{"compound": "HfZrO4", "space_group": "Pc", "system": "C on O's site next to F on O's site, polar orthorhombic phase, Hf and Zr in alternate (001) planes, charge 0, spin 1/2, on the O site with 1 Hf and 2 Zr at a mean 2.11 Å and the O site with 2 Hf and 2 Zr at a mean 2.19 Å, about C1 symmetry, nucleus: F with 2 Zr at 2.20 to 2.28 Å, 1 Hf at 2.26 Å and 1 O at 2.44 Å, part of the defect, 2.82 Å from the atom with the most spin", "method": "DD-PBE0 on HSE06 geometries", "remark": "this charge is never the stable one", "isotropic ¹⁹F hyperfine coupling a [MHz]": -4.48, "axial ¹⁹F hyperfine coupling b (A∥ = a + 2b) [MHz]": 2.57, "net spin on the atom (in its Voronoi cell) [electrons]": 0.001}
{"compound": "aqueous Si–Si hydrolysis of the silicon model cluster SiH2(SiH3)–SiH3", "system": "no further explicit waters, etchant at 1 mol/L, direct path with no adduct", "method": "ωB97M-V/SMD//B3LYP-D4", "remark": "this method missed its lab check", "Gibbs energy of the reactant complex relative to the separated reactants (25 °C) [kJ/mol]": 11.3, "Gibbs energy of the transition state relative to the separated reactants (Si-O forms, Si-Si breaks and H transfer, 25 °C) [kJ/mol]": 176.2, "Gibbs energy of the product complex relative to the separated reactants (25 °C) [kJ/mol]": -48.4}
{"compound": "alpha-alumina", "system": "F_O-C_Al, charge +3, spin 1/2, about C1 symmetry, nucleus: F with 2 Al at 1.86 to 1.87 Å, part of the defect, 2.78 Å from the atom with the most spin", "method": "PBEsol on HSE06 geometries", "remark": "in a test radical the isotropic part was over 25% off the all-electron value", "isotropic ¹⁹F hyperfine coupling a [MHz]": -7.82, "axial ¹⁹F hyperfine coupling b (A∥ = a + 2b) [MHz]": 1.74}
{"compound": "F diffusing outward at the Cu(111) surface", "system": "2.0 F atoms/nm², from its most stable site 2.15 to 4.3 Å deep to that up to 2.15 Å deep", "method": "r2SCAN+rVV10 on rescaled rev-vdW-DF2 geometries", "remark": "not checked against measurements; a lower minimum on the inner side makes the barrier from there higher; the saddle leads to a state with a displaced host atom; not the effective barrier, as the route passes a lower minimum that would trap the atom", "energy of the saddle point relative to the starting site (without zero-point energy) [eV]": 0.18}
{"compound": "atomic Cl on the (110) facet of RuSi in the CsCl structure, Ru/Si-terminated, precovered with 13.4 O per square nanometre", "system": "0.97 nm² cell", "method": "rev-vdW-DF2", "remark": "the surface itself rearranges; the layer rearranges into a higher form than its reference, and a lower one may exist; an adsorbed state may be short-lived; the layer has a lower arrangement that the search missed; may include a further rebuilding of the surface", "net Bader charge on the adsorbate [e]": -0.72, "work function change on adsorption [eV]": 0.03, "highest harmonic wavenumber of the adsorbate [cm-1]": 382}
{"compound": "Al_In with added F near the a-HfO2/a-In2O3 interface", "system": "3.0 Å into the amorphous In2O3 from interface 1", "method": "r2SCAN", "remark": "one site in one model; a metastable level in HSE06; the glass itself may hold the carrier; involves a charge at which the stack's own anions bond to each other; the same calculation in HSE06 missed its lab check", "transition level above valence band of amorphous In2O3 (+1/0) [eV]": 0.87}
{"compound": "hydrolytic cleavage of the germanium–oxygen bond of the SiGe model compound GeH(SiH3)2-OH by H2O in an aqueous medium", "system": "3 further explicit waters, in pure water, associative path", "method": "PBE0-D3(BJ)/SMD//B3LYP-D4", "remark": "this method missed its lab check", "Gibbs energy barrier at 25 °C (largest rise from the reactants or any minimum reached first) [kJ/mol]": 100.5, "log10 of the Eyring rate per bond in s⁻¹ (25 °C, in pure water)": -4.8}
{"compound": "amorphous SiO2 with 4.1 OH per nm²", "system": "loss peak (mostly the bend of OH bonded to Hf and Si) in the infrared difference spectrum (after less before, reacting groups only, field normal to the surface, 20 cm-1 line width) of the step O-H* + O-HfI3* → (O)2HfI2* + HI (earlier: HfI4 binds at O-H and loses I as HI), 1.5 nm² cell", "method": "r2SCAN+rVV10", "remark": "such values missed their lab check in r2SCAN+rVV10; one small patch, and a learned potential made the glass; the product may have lower forms", "harmonic wavenumber [cm-1]": 1226}
{"compound": "amorphous phase of In-Ga-Zn-O with 2:1:2 cation stoichiometry", "system": "O atom (bonded to 1 In, 1 Ga and 1 Zn; to 2 In, 1 Ga and 1 Zn without the defect; 3.29 Å from the defect) at an O vacancy (charge 0; the missing O was bonded to 2 In and 1 Zn; nearest metals In at 1.9 Å, Zn at 2.3 Å, Zn at 2.6 Å, In at 2.7 Å and Zn at 3.2 Å)", "method": "r2SCAN", "remark": "not checked against measurements; a learned potential made the glass; it may ionize in a larger cell; with the core hole its sign may differ", "initial-state O 1s binding-energy shift (relative to its element's mean in the defect-free film) [eV]": -0.04, "initial-state O 1s binding-energy shift (relative to the same atom without the defect) [eV]": -0.37}
{"compound": "otherwise clean GaN(10-10) slab with a single Mg atom in the nearest like top site that has no bond to the site", "system": "reaction H* + H* → H2(g) (recombinative desorption) at two bonded surface atoms (Ga-H and N-H), 1.32 nm² cell", "method": "rev-vdW-DF2//r2SCAN+rVV10", "remark": "r2SCAN+rVV10 missed its lab check on barriers", "activation barrier [eV]": 2.27, "reverse barrier (from the adsorbed products) [eV]": 0.75}
{"compound": "diamond cubic Si", "space_group": "Fd-3m", "system": "N on Si's site next to Sb on Si's site, in its lowest form at each charge", "method": "HSE06", "lowest principal value of the elastic dipole (positive if it expands the crystal) (charge 0) [eV]": -14.4, "middle principal value of the elastic dipole (positive if it expands the crystal) (charge 0) [eV]": -14.4, "highest principal value of the elastic dipole (positive if it expands the crystal) (charge 0) [eV]": 7.2}
{"compound": "interstitial C near the interface of Al2O3 on 4H-SiC(0001)", "system": "4.0 Å into the amorphous Al2O3 from interface 2, the C face, (000-1), of 4H-SiC against Al2O3, bonded to 1 Al + 2 O at charge +2, bonded to 5 Al at charge -4, Fermi level at the VBM of 4H-SiC, against graphite", "method": "r2SCAN", "remark": "one site in one model; includes a wider rearrangement of the stack; the defect moves or rebonds away from this site; its depth differs with its charge; not checked against measurements", "formation energy (charge -4) [eV]": 11.38}